Relaxed structures from a DFT study of the aqueous cleavage of the Ge-Si bond of GeH(OH)2-SiH3 (a cluster model of SiGe) by water (helped by NH3); 3 further explicit waters

They can include metastable forms and fragments. Learned potentials proposed many of the starting structures.

The reactants' complex (1 Ge, 17 H, 1 N, 6 O and 1 Si atoms, singlet), relaxed in B3LYP-D4 in a continuum of water:
26
pbc="F F F"
O 0.429 1.044 1.271
Ge -1.062 1.609 0.415
O -1.931 0.129 -0.201
Si -0.514 2.844 -1.564
O -0.392 -1.432 -1.81
N 2.409 0.538 -0.51
O 0.218 -1.505 2.293
O 1.123 -2.812 0.009
O -2.462 -1.62 1.847
H 1.184 0.865 0.614
H -1.925 2.238 1.522
H -2.216 -0.467 0.538
H 0.122 1.916 -2.531
H 0.428 3.936 -1.218
H -1.752 3.413 -2.153
H 0.106 -0.83 -2.384
H -0.958 -0.839 -1.249
H 2.023 0.106 -1.353
H 3.09 -0.122 -0.127
H 2.935 1.361 -0.814
H 0.306 -0.565 2.001
H 0.574 -2.017 1.528
H 0.633 -2.307 -0.688
H 2.058 -2.613 -0.147
H -1.502 -1.637 2.107
H -2.925 -1.233 2.605

The products' complex (1 Ge, 17 H, 1 N, 6 O and 1 Si atoms, singlet), relaxed in B3LYP-D4 in a continuum of water:
26
pbc="F F F"
O 0.956 -0.159 -1.391
Ge 1.682 -0.338 0.235
O 1.318 1.145 1.18
Si -0.697 -3.781 -1.287
O -1.698 -1.312 1.756
N 1.88 3.397 -0.181
O 0.955 -1.688 1.145
O -1.353 1.381 1.423
O -1.594 0.892 -1.27
H 0.039 0.216 -1.366
H 3.168 -0.628 0.059
H 1.56 1.996 0.666
H -0.588 -4.448 0.033
H -1.393 -4.69 -2.234
H 0.656 -3.479 -1.811
H -2.246 -1.614 1.015
H -1.709 -0.327 1.694
H 2.113 4.194 0.416
H 2.66 3.281 -0.833
H 1.07 3.675 -0.74
H -0.009 -1.566 1.341
H -1.479 -2.529 -1.152
H -1.639 2.112 1.99
H -0.357 1.376 1.433
H -1.674 1.704 -1.793
H -1.621 1.187 -0.33

An intermediate (1 Ge, 17 H, 1 N, 6 O and 1 Si atoms, singlet), relaxed in B3LYP-D4 in a continuum of water:
26
pbc="F F F"
O 0.078 1.215 2.463
Ge 0.053 1.695 0.543
O -1.63 0.916 0.415
Si 2.037 0.39 0.218
O -0.014 -1.305 3.267
N -0.376 -0.129 -2.932
O -1.498 -1.752 0.96
O -0.105 -2.406 -1.264
O -0.011 2.068 -1.444
H -0.538 1.763 2.971
H 0.001 3.208 0.852
H -1.942 1.012 -0.498
H 2.015 -0.845 1.041
H 2.229 0.007 -1.204
H 3.216 1.197 0.637
H 0.05 -0.339 2.99
H 0.894 -1.638 3.222
H -1.309 -0.147 -3.356
H -0.262 -0.967 -2.314
H 0.323 -0.166 -3.68
H -0.958 -1.746 1.785
H -1.608 -0.787 0.76
H 0.814 -2.59 -1.022
H -0.569 -2.211 -0.404
H -0.252 0.777 -2.36
H -0.635 2.781 -1.647

An intermediate (1 Ge, 17 H, 1 N, 6 O and 1 Si atoms, singlet), relaxed in B3LYP-D4 in a continuum of water:
26
pbc="F F F"
O -2.102 -1.146 -0.033
Ge -0.766 -2.09 0.686
O 0.474 -0.955 1.336
Si -1.104 1.545 2.919
O 0.089 -3.054 -0.549
N 0.342 2.011 -0.29
O 2.381 -0.025 -0.332
O 1.119 -1.251 -2.389
O -1.065 0.351 -2.104
H -1.796 -0.582 -0.786
H -1.344 -3.028 1.738
H 1.277 1.567 -0.345
H -1.969 0.582 3.725
H -0.521 2.327 4.089
H -2.206 2.531 2.543
H 3.289 -0.173 -0.03
H 0.472 -2.488 -1.261
H 0.058 -0.145 1.763
H -0.269 1.561 -1.006
H -0.048 1.825 0.667
H 1.786 -0.439 0.347
H -0.31 -0.22 -2.389
H 1.744 -0.805 -1.765
H 1.629 -1.479 -3.181
H -1.57 0.56 -2.904
H 0.409 3.021 -0.452
